{"compound": "ordered Cd0.75Zn0.25Br2", "space_group": "R-3m", "method": "r²SCAN+rVV10", "energy cost of exfoliation per unit area (ΔE_exf) [meV Å⁻²]": 12.5, "exfoliation energy per atom [meV atom⁻¹]": 55, "single-layer ionization energy (IE) [eV]": 7.52, "monolayer electron affinity [eV]": 3.51, "monolayer thickness t (top to bottom atomic plane) [angstrom]": 3.18}
{"compound": "SnMnS4", "space_group": "P2/m", "method": "r²SCAN+rVV10", "energy cost of exfoliation per unit area (ΔE_exf) [meV Å⁻²]": 17.0, "exfoliation energy per atom [meV atom⁻¹]": 61, "exfoliation energy from a more stable stacking [meV Å⁻²]": 18.6}